Computed values

| Compound | Symmetry | System | Method | Remark | Result |
|---|---|---|---|---|---|
| Rb2PtAs2 | Cmcm, #63 | - | r2SCAN+rVV10 | - | rms displacement along one axis at 0 K (Rb) 0.055 Å; rms displacement along one axis at 0 K (Pt) 0.041 Å; rms displacement along one axis at 0 K (As) 0.048 Å |
| ordered Mg0.5Zn0.5SiAs2 | I-4, #82 | - | HSE06+SOC | - | undoped carriers of each sign (900 K) 7.9e+14 per cm³ |
| CuSeO4 | P21/m | at 300 K | DFT-r2SCAN | - | lattice thermal conductivity (a) 5.0 W/(m K); lattice thermal conductivity (b) 2.9 W/(m K); lattice thermal conductivity (c) 2.5 W/(m K) |
| Y3ONTe2 | Pnma, #62 | - | DFT-r2SCAN | - | mean on site force constant (Y) 168 N/m; mean on site force constant (O) 171 N/m; mean on site force constant (N) 191 N/m; mean on site force constant (Te) 80 N/m |
| NdRe4Si2 | Pnnm, #58 | - | DFT-PBEsol | - | electron phonon coupling lambda 0.47; three lowest branches share of lambda 12 %; superconducting temperature without 4f moments 0.77 K; superconducting temperature anisotropic without 4f moments 0.89 K; superconducting temperature by McMillan's formula without 4f moments 0.89 K; superconducting temperature by Allen and Dynes formula without 4f moments 0.91 K |
| TiSnO3 | P21/m, #11 | CB electrons | r2SCAN+SOC | - | Seebeck coefficient at 900 K (doping 1e+18 per cm³) -832 μV/K; Seebeck coefficient at 900 K (doping 1e+19 per cm³) -633 μV/K; Seebeck coefficient at 900 K (doping 1e+20 per cm³) -435 μV/K; Seebeck coefficient at 900 K (doping 1e+21 per cm³) -240 μV/K |
| RbEu(SO4)2 | C2/c, #15 | temperature: 300 K | DFT-r2SCAN | - | median free path (heat carriers) 11 nm; median speed (heat carriers) 1.9 km/s; median lifetime (heat carriers) 5.7 ps |
| FeSbSe | P21/c, #14 | p-type carriers | r2SCAN+SOC | The undoped crystal's own electrons and holes change the coefficient by 10 μV/K or more up to 10¹⁹ per cm³ at 600 K and up to 10²⁰ at 900 K, and the second set's often at heavier doping and lower temperature too. Those values, of which some even have their sign reversed, hang on the gap, and on giving electrons and holes the same relaxation time. r2SCAN usually makes a gap too narrow | Seebeck coefficient at 300 K (doping 1e+18 per cm³) 664 μV/K; Seebeck coefficient at 300 K (doping 1e+19 per cm³) 467 μV/K; Seebeck coefficient at 300 K (doping 1e+20 per cm³) 283 μV/K; Seebeck coefficient at 300 K (doping 1e+21 per cm³) 137 μV/K |
| NaMg4(AsO4)3 | I-42d, #122 | - | DFT-r2SCAN | - | electron Frohlich coupling 1.98; electron polaron binding 143 meV; electron polaron mass 0.63 m_e; mean longitudinal polar phonon 70 meV |
| Ca3IrO6 | P21/c, #14 | temperature: 600 K | DFT-r2SCAN | - | median free path (heat carriers) 12 nm; median speed (heat carriers) 3.1 km/s; median lifetime (heat carriers) 2.8 ps |
| SrCaAg2P2 | P-3m1 | - | DFT-r2SCAN | - | rms displacement along one axis at 298 K (Sr) 0.097 Å; rms displacement along one axis at 298 K (Ca) 0.105 Å; rms displacement along one axis at 298 K (Ag) 0.107 Å; rms displacement along one axis at 298 K (P) 0.101 Å |
| SbAsP2 | Cm, #8 | - | r2SCAN+rVV10 | - | rms displacement at 298 K (P, a) 0.128 Å; rms displacement at 298 K (P, b) 0.098 Å; rms displacement at 298 K (P, c) 0.131 Å |
| TlAlSe2 | I4/mcm, #140 | - | r2SCAN and r2SCAN+rVV10 | - | highest polar longitudinal frequency 378 cm-1 |
| La3(TeO6)(BO3) | P63, #173 | - | DFT-r2SCAN | - | strongest Raman line 719 cm-1; strongest Raman line percent of area 12; strongest Raman line efficiency 51 ×10⁻⁹ per cm per sr; total Raman efficiency 440 ×10⁻⁹ per cm per sr; mean electronic permittivity 3.80 |
| Y3Mg2Sb3O14 | R-3m, #166 | p-type carriers | HSE06+SOC | - | highest power factor over relaxation time (300 K) 29 ×10¹⁰ W/(m K² s); highest power factor over relaxation time (600 K) 41 ×10¹⁰ W/(m K² s); highest power factor over relaxation time (900 K) 43 ×10¹⁰ W/(m K² s) |
| Na2Cd3Br8 | C2/m, #12 | - | r2SCAN+rVV10 | - | rms displacement along one axis at 0 K (Na) 0.077 Å; rms displacement along one axis at 0 K (Cd) 0.049 Å; rms displacement along one axis at 0 K (Br) 0.054 Å |
| BaV8O16 | P-1 | - | PBEsol+U | - | static dielectric constant 51 |
| Sr2Cu2O5 | Pbam, #55 | p-type carriers | r2SCAN+SOC | The undoped crystal's own electrons and holes change the coefficient by 10 μV/K or more up to 10²¹ per cm³ at 300 K, up to 10²¹ at 600 K and up to 10²¹ at 900 K, and the second set's often at heavier doping and lower temperature too. Those values, of which some even have their sign reversed, hang on the overlap, and on giving electrons and holes the same relaxation time. r2SCAN can close a real gap. HSE06 gives these bands a gap of 0.29 eV | Seebeck coefficient at 900 K (doping 1e+18 per cm³) -35 μV/K; Seebeck coefficient at 900 K (doping 1e+19 per cm³) -35 μV/K; Seebeck coefficient at 900 K (doping 1e+20 per cm³) -34 μV/K; Seebeck coefficient at 900 K (doping 1e+21 per cm³) -25 μV/K |
| SrPd2Ge2 | I4/mmm | - | DFT-r2SCAN | - | highest mode slope 3.3 cm-1/GPa; highest mode Gruneisen parameter 1.42; least Gruneisen parameter of modes from 50 cm-1 1.39; bulk modulus 84 GPa |
| CuGaGeS4 | I-4, #82 | temperature: 300 K | DFT-r2SCAN | - | median free path (heat carriers) 140 nm; median speed (heat carriers) 2.7 km/s; median lifetime (heat carriers) 54 ps |
| Ag2Te | P212121, #19 | p-type carriers | r2SCAN+SOC | The undoped crystal's own electrons and holes change the coefficient by 10 μV/K or more up to 10²⁰ per cm³ at 300 K, up to 10²⁰ at 600 K and up to 10²⁰ at 900 K, and the second set's often at heavier doping and lower temperature too. Those values, of which some even have their sign reversed, hang on the overlap, and on giving electrons and holes the same relaxation time. r2SCAN can close a real gap. HSE06 gives these bands no gap | highest power factor over relaxation time (with a coefficient of at least 100 microvolt per K, 900 K) 26 ×10¹⁰ W/(m K² s) |
| Ni2FeSbO6 | R3, #146 | - | r2SCAN+U and HSE06 | signs depend on the cell's orientation | piezoelectric stress coefficient (e11) -0.02 C/m²; piezoelectric stress coefficient (e14) 0.05 C/m²; piezoelectric stress coefficient (e15) 0.52 C/m²; piezoelectric stress coefficient (e22) 0.25 C/m²; piezoelectric stress coefficient (e31) 0.15 C/m²; piezoelectric stress coefficient (e33) 0.18 C/m² |
| ScGeTaO6 | P42nm, #102 | - | DFT-r2SCAN | - | mean phonon frequency (Sc) 283 cm-1; mean phonon frequency (Ge) 267 cm-1; mean phonon frequency (Ta) 176 cm-1; mean phonon frequency (O) 470 cm-1 |
| wurtzite AlSb | - | - | r2SCAN+SOC | The undoped crystal's own electrons and holes change the coefficient by 10 μV/K or more up to 10¹⁸ per cm³ at 900 K, and the second set's often at heavier doping and lower temperature too. Those values hang on the gap, and on giving electrons and holes the same relaxation time. r2SCAN usually makes a gap too narrow. HSE06 gives these bands a gap of 1.42 eV | undoped conductivity over relaxation time (a, 900 K) 0.0096 ×10¹⁸ per Ω m s; undoped conductivity over relaxation time (c, 900 K) 0.0059 ×10¹⁸ per Ω m s |